First-principles data

Task: estimate the PBEsol result for TaAgAl [I4mm] (at the lattice parameters of TaPtAl).
Answer: DOS within ~0.2 eV of EF 0.453 states/eV per atom, mean carrier speed at the Fermi energy 4.447 10⁵ m/s, ħω_p (directional average) 4.206 eV, ωp (basal plane) 4.723 eV, unscreened plasma frequency along c 2.908 eV and mean ρ0 × λ over crystal directions 13.96 10⁻¹⁶ Ω m²

Task: estimate the r2SCAN result for fergusonite LaNbO4 [C2/c].
Answer: lowest zone-center optical phonon frequency (negative if imaginary) 92.34 cm^-1, ⟨ε∞⟩ 4.412 and directionally averaged long-wavelength refractive index 2.101
When LaNbO4 (C2/c) is measured, the refractive index is 2.105 (at 589 nm, middle principal value).

Q: What does EAM (force field) give for ZrAu2Al [P63/mmc]?
A: The bulk modulus is 96 GPa.

Task: estimate the PBEsol result for Au2Ag8InSb [C2/m] (remark: doubtful).
Answer: DOS within ~0.4 eV of EF 0.249 states/eV per atom

Task: estimate the r2SCAN result for LaTiAs [P4/nmm].
Answer: electrical resistivity at 300 K 42.8 μΩ-cm

Task: estimate the sX-LDA result for ZrAu [P4/nmm].
Answer: DOS within ~0.2 eV of EF 0.487 states/eV per atom and mean carrier speed at the Fermi energy 5.390 10⁵ m/s

Task: estimate the r2SCAN result for CaPd3Au2 [P6/mmm].
Answer: DOS within ~0.2 eV of EF 0.442 states/eV per atom, ħω_p (directional average) 4.564 eV, ωp (basal plane) 3.922 eV, unscreened plasma frequency along c 5.631 eV, mean ρ0 × λ over crystal directions 15.16 10⁻¹⁶ Ω m² and ρλ figure of merit for basal-plane transport 17.44 10⁻¹⁶ Ω m²

Q: What does PBEsol give for LaNiPdAs2 [I-4m2] ((110) plane strained biaxially by +1.5%)?
A: The DOS within ~0.2 eV of EF is 0.413 states/eV per atom, the energy relative to the unstrained structure is 3.848 meV per atom and the average in-plane stress (tensile positive) is 2.229 GPa.

Q: What does PET-MAD-S 1.6 (machine-learned potential) give for Ti6Si2C [P4/mmm]?
A: The formation energy is -0.65 eV per atom.

Task: estimate the PBEsol result for Mg2GeO4 [Fd-3m].
Answer: lattice parameter a 8.260 Å, mass density 4.366 g/cm3, average nearest-neighbour interatomic distance 1.868 Å, smallest first-neighbour distance of magnesium 2.064 Å and largest Mg–ligand distance in the first coordination shell 2.064 Å
Experiment gives it a = 8.255 Å (spinel, high-pressure form) and a density of 4.389 g/cm³ (spinel, single crystal, 298 K).

Q: What does HSE03 give for Ti2TaCN2 [Imm2]?
A: The volume per atom is 10.0 Å3/atom.

Q: What does PET-OMat-S (machine-learned potential) give for MnAl4 [Im-3m]?
A: The max. Γ phonon freq. (computed cell) is 412.5 cm^-1.

Q: What does PBEsol give for Nb2CuAl [I4/mmm] (remark: without LO-TO splitting)?
A: The highest optical phonon frequency at Γ is 365 cm^-1.

Task: estimate the r2SCAN result for NaAg2BiBr3Cl3 [P1].
Answer: volume per atom 28.2 Å3/atom

Task: estimate the r2SCAN0 result for KLiMgSe2 [I-4m2].
Answer: computed minimum direct energy gap 4.666 eV

Task: estimate the PET-MAD-S 1.6 (machine-learned potential) result for Nb2Pt [I4/mcm] (at p = 3 GPa).
Answer: volume per atom 17.5 Å3/atom